Within PBEsol (partly with r2SCAN force constants) + T-matrix and Boltzmann transport, the Oᵢ defect in GaN (defect charge q = 0, n_def = 1 × 10^20 cm^-3, T = 300 K, RTA solution) (remark: the same calculation in r2SCAN missed its lab check; rough, as an atom is too loosely held to be harmonic) is found to have a phonon frequency (below which 50% of the heat is carried) of 3.5 THz and a phonon mean free path (below which 50% of the heat is carried) of 140 nm. An In atom (with a share of the trapped electrons; neighbours O at 2.09, 2.21, 2.27 and 2.51 Å; nearest metal In at 2.77 Å; 4.6 Å from the defect) at interstitial H (charge -1; as a hydroxyl; nearest metals Ga at 2.4 Å, Ga at 2.7 Å, In at 2.7 Å, Ga at 2.9 Å and Ga at 3.6 Å) in a-In-Ga-O (cation ratio In:Ga = 1:5) was studied in LAK on r2SCAN geometries (remark: such values missed their lab check, which had only other elements; a learned potential made the glass; metals trap two of the electrons, and in HSE06 such forms are almost never as stable as charge +1; includes a lasting rearrangement of the glass), where its quadrupole coupling C_Q of ¹¹⁵In equals -397 MHz and its field-gradient asymmetry η equals 0.28. Within ωB97M-V//ωB97X-D3(BJ), the Br⁻ + FeBr(CO)₄ dissociation channel of isolated FeBr₂(CO)₄⁻ (remark: not checked against measurements) is found to have a dissociation energy at 0 K of 1.20 eV. Within RPBE//r2SCAN+rVV10, the reaction SiH3* → SiH2* + H* (decomposition of an adsorbed fragment; the group's H moves to a surface Si atom that is three or more bonds from its site, and its Si atom bonds to a surface Si atom that is bonded to its site) at the two atoms of one dimer (Si-SiH3 and Si-H) on otherwise clean Si(001)-2×1, with one C atom in the nearest like top site that isn't bonded to the site (2.36 nm² cell) (remark: r2SCAN+rVV10 missed its lab check on barriers; a bare dimer is flat rather than buckled in some state; a lower path may exist; a spin crossing wasn't calculated; a structure isn't fully relaxed; its electronic state is in doubt; the product isn't quite the equation's) is found to have a reverse barrier (from an intermediate) of 0.40 eV. Within r2SCAN+rVV10, wurtzite Al0.67Sc0.33N with Hf on 4.17% of the cation sites and C on 4.17% of the anion sites (stress-free, one quasi-random Al30Sc16Hf2C2N46 cell) is found to have a volume per cation site of 23.38 Å³, a c/a ratio of 1.499 and a mean internal parameter u of 0.4026. Within r2SCAN, Cr on Ge's site in diamond-cubic Ge (Fd-3m) (charge -1, 3 unpaired electrons) is found to have an on-site force constant of Cr (softest direction) of 9.5 eV/Å², an on-site force constant of Cr (intermediate direction) of 9.5 eV/Å² and an on-site force constant of Cr (stiffest direction) of 12.2 eV/Å². Within transition-state theory on optB88-vdW//r2SCAN+rVV10, the reaction Mo(PhEt)2 → C16H19Mo* + H* (by C-H scission; Mo(PhEt)2 = bis(ethylbenzene)molybdenum) at a full inhibitor layer of butanal (bound by butanal → C4H7O* + ½ H2; 5.9 per nm²) on clean Mo(110) (1.54 nm² slab cell, gas phase at 10 Pa) (remark: not checked against measurements; an unconfirmed saddle; with estimated vibrations) is found to have a Arrhenius activation energy of the reaction from the adsorbed state (250 °C) of 2.85 eV, a log10 of the rate constant of the reaction from the adsorbed state in s⁻¹ (250 °C) of -15.0, a log10 of the reverse rate constant in s⁻¹ (250 °C) of 7.7 and a log10 of the reaction probability per collision (250 °C) of -26.2. NH₂NH* dissociation to NH₂N* + H* at the (111) surface of copper was studied in optB88-vdW//rev-vdW-DF2 (remark: not checked against measurements), where its reaction energy (each species adsorbed separately) equals 0.64 eV. A Ga atom (with a share of the trapped electrons; neighbours O at 1.94, 1.95, 1.97 and 2.19 Å; nearest metal In at 2.81 Å; 1.69 Å from the defect) at an O vacancy holding one H (charge -1; as H on metal; the missing O was bonded to 3 In and 1 Zn; nearest metals Ga at 1.7 Å, In at 1.7 Å, In at 2.5 Å, In at 2.9 Å and Zn at 3.2 Å) in amorphous In-Ga-Zn oxide (In:Ga:Zn = 4:1:1) was studied in r2SCAN ΔSCF (remark: not checked against measurements; a learned potential made the glass; metals trap two of the electrons, and in HSE06 such forms are almost never as stable as charge +1; without the cell's charged background, about 0.2 eV higher per unit of positive charge), where its core-level Ga 2p binding-energy shift (relative to its element's mean in the defect-free film) equals -0.42 eV. HF-adsorbed MgO(100) (surface density 17.0 HF nm⁻², no preadsorbed species) (in-plane supercell area: 1.41 nm2) was studied in RPBE//r2SCAN+rVV10 (remark: a rebuilt layer, which a real surface needn't reach), where its shift of the vacuum level from the unmodified surface (against the potential deep in the slab) equals 2.30 eV. A surface F atom (bonded to Hf, and to Hf of the adsorbate; 0.3 Å below the adsorbate-free surface's top heavy atom) beside intact adsorbed Hf(NMe2)4 on monoclinic HfO₂ (1̄11) surface after fluorination (18.3 × 10¹⁴ F atoms/cm²) (adsorbate coverage of 0.76 per nm²) was studied in r2SCAN+rVV10 (remark: the surface is metastable, as it has a lower form; a bond of the surface opens), where its bond length F-Hf equals 2.02 Å and its bond length F-Hf (to the adsorbate) equals 2.49 Å. the complexation equilibrium [Cu(H₂O)₄]⁺ + C₂H₂N₃⁻ ⇄ [Cu(C₂H₂N₃)(H₂O)] + 3 H₂O in water (ligand, in any protonation state: 1,2,3-triazole) was studied in ωB97M-V/C-PCM//B3LYP-D4 with no outer waters (remark: the same calculation in ωB97M-V/SMD missed its lab check), where its log10 of the binding constant at 25 °C equals 11.0. Within DD-PBE0 on HSE06 geometries, Mg on Sn's site in rutile SnO2 (P42/mnm) (charge -1, spin 1/2, about Cs symmetry, nucleus: Sn with 6 O at 2.01 to 2.08 Å, 4.66 Å from the atom with the most spin) is found to have a net spin on the atom (in its Voronoi cell) of 0.000 electrons. Within LDA, wurtzite AlN with Sc on 25% of the cation sites ((0001) film at +2% biaxial strain, one quasi-random Al36Sc12N48 cell, uniform polarization reversal through the layered hexagonal structure) is found to have a spontaneous polarization (half the charge switched along c) of 101.5 μC/cm². Within ωB97X-D3(BJ), gaseous Ti(SiClF2)Cl3 is found to have a dipole moment of 2.11 D. tetragonal-phase ZrO₂ (P42/nmc) with substitutional nitrogen on 3.12% of the anion sublattice and 1.56% of oxygen sites left empty as compensating vacancies (sharing the in-plane lattice of the polar phase's (001) film at 0% biaxial strain, in the orientation where its own energy is lowest, Zr₃₂O₆₁N₂ computational cell) was studied in r2SCAN+rVV10 (remark: not checked against measurements), where its shortest edge of the pseudocubic cell equals 5.064 Å, its middle edge of the pseudocubic cell equals 5.080 Å and its longest edge of the pseudocubic cell equals 5.266 Å.